Computed values

We ran GAM on La2Ge2Te (R-3m, rhombohedral) and found that its calculated energy gap is 0.00 eV.